Simulation summary

[vdW-DF] RuO4 in C2/c: calculated minimum vertical band gap = 2.388 eV
[r2SCAN] RbKLiAs in P21/m, #11: effective mass of electrons = 0.20 mₑ
[PBEsol] Tl2NbO3F in I4mm, #107, under uniaxial strain of -0.5% in the [100] direction (remark: doubtful): effective mass of electrons = 0.44 mₑ
[HSE06] NiAgCuAl5 in P3m1, #156 (remark: doubtful: it includes the strain energy of another functional's geometry): E_f = -0.18 eV/atom
[PBEsol] MgCd3Se3Te in Pmm2, #25, (001)-plane biaxial strain: +1%, cell clamped out of plane: density of states within about 0.2 eV of the Fermi energy = 0.220 states/eV per atom, strain-induced change in total energy = 1.810 meV atom⁻¹, mean in-plane stress σ∥ (positive = tensile) = 1.434 GPa
[PBEsol] ScCuNiGe2 in I-4m2: atomic volume = 15.0 A^3/atom
[HSE06] CaPdSn6 in P4/mmm, #123: density of states within about 0.2 eV of the Fermi energy = 0.437 states/eV per atom
[PBEsol+D3(BJ)] CeGa in Cmcm, #63: atomic volume = 22.6 A^3/atom
[PBEsol] Ni2B3 in P63/mmc, #194: density of states within about 0.2 eV of the Fermi energy = 0.399 states/eV per atom, VRH shear modulus G = 96.46 GPa, E_Hill = 256.4 GPa, elastic modulus C11 = 304.4 GPa, elastic modulus C12 = 205.2 GPa, elastic modulus C13 = 198.6 GPa
[PBEsol] Pt4Mn5 in I4/mmm, #139, constrained to the Pt4Ni5 lattice (remark: doubtful): density of states within about 0.2 eV of the Fermi energy = 0.995 states/eV per atom, spin polarization near the Fermi level = -9.41 %, largest atomic spin magnetic moment = 2.191 μB
[HSEsol] Rb2O8IBr in I-4m2, at 7.5 GPa: calculated minimum vertical band gap = 4.623 eV
[PET-OMat-S (machine-learned potential)] Hg2CrAl3O8 in R-3m, #166: atomic volume = 11.5 A^3/atom
[r2SCAN] TaWMoN3 in R3, +1.5% uniaxial strain along [0001]: unit-cell parameter a = 4.951 angstrom, cell parameter along the c axis = 17.61 angstrom, crystallographic density Dx = 13.40 g cm⁻³, mean distance to the closest neighbouring atom = 2.193 angstrom, shortest N–X distance (X in the first shell) = 2.187 angstrom, maximum first-shell N–neighbour separation r_max = 2.231 angstrom
[PBEsol] Ca2AuCu4As3 in P-4m2, #115, +1.2% isotropic strain within the (001) plane: atomic volume = 17.6 A^3/atom
[r2SCAN+rVV10] Sn2In2Te5 in P-3m1 (remark: doubtful: two programs disagree under rev-vdW-DF2): atomic volume = 31.7 A^3/atom
[r2SCAN] Cd3HgTe4 in Fmm2, +1.5% uniaxial strain along [110], other dimensions held: hole conductivity effective mass (directional harmonic mean) = 0.153 mₑ
[MACE-MPA-0 (machine-learned potential)] Li7Pt2 in P-31m, #162: VRH shear modulus G = 9.66 GPa, E_Hill = 26.63 GPa, elastic modulus C11 = 54.79 GPa, elastic modulus C12 = 30.90 GPa, elastic modulus C13 = 19.01 GPa, elastic modulus C33 = 82.71 GPa
[optB88-vdW] PbSi6CGe6 in Cm, -1% biaxial strain in the (001) plane: calculated energy band gap = 0.00 eV
[MS2] CoPtNi3Al3 in P4mm: density of states within about 0.2 eV of the Fermi energy = 0.571 states/eV per atom
[rev-vdW-DF2] TiNiCl6 in P-31m, #162: largest atomic spin magnetic moment = 1.349 μB
[MACE-MPA-0 (machine-learned potential)] UPdSb in P63/mmc, #194 (remark: without LO-TO splitting): highest Γ-point phonon frequency = 130 1/cm
[PBEsol] In4Al2Sb3As3 in P-4m2, #115: elastic modulus C44 = 32.53 GPa, Poisson's ratio (Hill) = 0.292, estimated Vickers hardness (empirical correlation) = 3.811 GPa, aggregate compressional wave velocity VP = 4.074 km s⁻¹, isotropic aggregate VS = 2.208 km s⁻¹, Debye temperature derived from elastic moduli = 237.4 K
[SevenNet-0 (machine-learned potential)] Fe5Ge2 in Ibam, #72, -1% isotropic strain within the (001) plane: strain-induced change in total energy = 1.122 meV atom⁻¹, mean in-plane stress σ∥ (positive = tensile) = -1.407 GPa
[LDA] CsRbCd2SbAs in Amm2 (remark: doubtful: it includes the strain energy of another functional's geometry): energy per atom referenced to the Imm2 atomic arrangement = -4.333 meV atom⁻¹